compound; symmetry; case; functional; remark; result
Cu₂Fe₂Ge₄O₁₃(001) slab; #11; terminated by 2 O, with Ge beneath, from the bulk band edges; r2SCAN+U; -; electron affinity (EA) 6.33 eV
CuGaLa₂Se₅; #36; point defect Zr_La, site 4a at 0 0.12 0, in the growth that favours it most; r2SCAN+rVV10 with HSE06 band edges; further charges may be stable; formation energy with the Fermi level at midgap 1.31 eV
MgP₂(101) slab; #96; MgP-terminated, with P beneath; DFT (r2SCAN); -; calculated surface band gap 0.00 eV
YbRh2Ge2; I4/mmm; (103) surface, ending in Rh over Ge; DFT (r2SCAN); -; work function φ 4.15 eV